Calculated properties

According to r²SCAN+U+rVV10, rhombohedral Br8K3MnTl3 (R-3m) has a Bader partial charge averaged over K sites of 0.84 e, a Bader partial charge averaged over Tl sites of 0.68 e, a Bader partial charge averaged over Mn sites of 1.37 e and a Bader partial charge averaged over Br sites of -0.74 e. According to r2SCAN meta-GGA, orthorhombic CoCrNi6 (Amm2) has a Bader partial charge averaged over Cr sites of 0.83 e, a Bader partial charge averaged over Co sites of 0.06 e and a Bader partial charge averaged over Ni sites of -0.15 e. At the r2SCAN meta-GGA level, cubic Fe2NbSc (Fm-3m) shows a Bader partial charge averaged over Sc sites of 1.43 e, a Bader partial charge averaged over Nb sites of 0.51 e and a Bader partial charge averaged over Fe sites of -0.97 e. According to r2SCAN meta-GGA, tetragonal Ga3GeSr (I4mm) has a Bader partial charge averaged over Sr sites of 1.41 e, a Bader partial charge averaged over Ga sites of -0.22 e and a Bader partial charge averaged over Ge sites of -0.76 e. According to r²SCAN+rVV10, monoclinic AgHfRbS2Se (P21/m) has a Bader partial charge averaged over Rb sites of 0.82 e, a Bader partial charge averaged over Ag sites of 0.24 e, a Bader partial charge averaged over Hf sites of 2.19 e, a Bader partial charge averaged over Se sites of -1.01 e and a Bader partial charge averaged over S sites of -1.12 e. According to r2SCAN meta-GGA, tetragonal HfPdZr2 (P4/mmm) has a Bader partial charge averaged over Hf sites of 0.04 e, a Bader partial charge averaged over Zr sites of 0.80 e and a Bader partial charge averaged over Pd sites of -1.46 e. At the r2SCAN meta-GGA level, tetragonal BiLa5Rh2 (I4/mcm) shows a Bader partial charge averaged over La sites of 1.11 e, a Bader partial charge averaged over Rh sites of -1.90 e and a Bader partial charge averaged over Bi sites of -1.73 e. According to r²SCAN+U, triclinic FeLi2O8W2 (P-1) has a Bader partial charge averaged over Li sites of 0.91 e, a Bader partial charge averaged over Fe sites of 1.56 e, a Bader partial charge averaged over W sites of 3.15 e and a Bader partial charge averaged over O sites of -1.21 e. At the r2SCAN meta-GGA level, tetragonal ScY2 (I4/mmm) shows a Bader partial charge averaged over Y sites of 0.39 e and a Bader partial charge averaged over Sc sites of -0.63 e. According to r²SCAN+rVV10, hexagonal As2Ba2Cd2O (P63/mmc) has a Bader partial charge averaged over Ba sites of 1.40 e, a Bader partial charge averaged over Cd sites of 0.50 e, a Bader partial charge averaged over As sites of -1.22 e and a Bader partial charge averaged over O sites of -1.35 e. According to r²SCAN+rVV10, monoclinic Au2Br6Ge (C2/c) has a Bader partial charge averaged over Au sites of 0.21 e, a Bader partial charge averaged over Ge sites of 1.53 e and a Bader partial charge averaged over Br sites of -0.33 e. According to r²SCAN+rVV10, monoclinic Ag3AsF6I2 (C2/m) has a Bader partial charge averaged over Ag sites of 0.49 e, a Bader partial charge averaged over As sites of 3.25 e, a Bader partial charge averaged over I sites of -0.22 e and a Bader partial charge averaged over F sites of -0.71 e. According to r²SCAN+U, orthorhombic Cs3MnO4 (Imm2) has a Bader partial charge averaged over Cs sites of 0.85 e, a Bader partial charge averaged over Mn sites of 1.94 e and a Bader partial charge averaged over O sites of -1.12 e. According to r2SCAN meta-GGA, hexagonal Au2Ca3PdSn3 (P-62m) has a Bader partial charge averaged over Ca sites of 1.40 e, a Bader partial charge averaged over Pd sites of -1.00 e, a Bader partial charge averaged over Au sites of -1.39 e and a Bader partial charge averaged over Sn sites of -0.14 e. At the r2SCAN meta-GGA level, orthorhombic IrPt3V12 (Pmmm) shows a Bader partial charge averaged over V sites of 0.78 e, a Bader partial charge averaged over Ir sites of -2.43 e and a Bader partial charge averaged over Pt sites of -2.31 e. At the r2SCAN meta-GGA level, CaNi2Ga5 (Immm) shows a Bader partial charge averaged over Ca sites of 1.41 e, a Bader partial charge averaged over Ni sites of -0.72 e and a Bader partial charge averaged over Ga sites of 0.01 e. At the r2SCAN meta-GGA level, orthorhombic Ge5Rh3Sm2 (Ibam) shows a Bader partial charge averaged over Sm sites of 1.60 e, a Bader partial charge averaged over Rh sites of -0.84 e and a Bader partial charge averaged over Ge sites of -0.14 e. According to r²SCAN+rVV10, rhombohedral K4Np3PuS8 (R-3m) has a Bader partial charge averaged over K sites of 0.80 e, a Bader partial charge averaged over Np sites of 1.88 e, a Bader partial charge averaged over Pu sites of 1.80 e and a Bader partial charge averaged over S sites of -1.33 e. According to r2SCAN meta-GGA, RbLi4NbO5 (P-1) has a Bader partial charge averaged over Rb sites of 0.83 e, a Bader partial charge averaged over Li sites of 0.88 e, a Bader partial charge averaged over Nb sites of 2.78 e and a Bader partial charge averaged over O sites of -1.43 e. According to r2SCAN meta-GGA, tetragonal Ru2ScTa (P4/mmm) has a Bader partial charge averaged over Sc sites of 1.53 e, a Bader partial charge averaged over Ta sites of 1.31 e and a Bader partial charge averaged over Ru sites of -1.42 e. According to r²SCAN+rVV10, monoclinic BaIrSr2 (Cm) has a Bader partial charge averaged over Ba sites of 0.80 e, a Bader partial charge averaged over Sr sites of 0.75 e and a Bader partial charge averaged over Ir sites of -2.30 e. According to r2SCAN meta-GGA, rhombohedral Ag12O7Te (R-3) has a Bader partial charge averaged over Ag sites of 0.40 e, a Bader partial charge averaged over Te sites of 3.29 e and a Bader partial charge averaged over O sites of -1.15 e. According to r2SCAN meta-GGA, tetragonal AuZn8 (I4/mmm) has a Bader partial charge averaged over Au sites of -0.89 e and a Bader partial charge averaged over Zn sites of 0.11 e. According to r2SCAN meta-GGA, CaTa4O11 (P6322) has a Bader partial charge averaged over Ca sites of 1.67 e, a Bader partial charge averaged over Ta sites of 3.07 e and a Bader partial charge averaged over O sites of -1.27 e.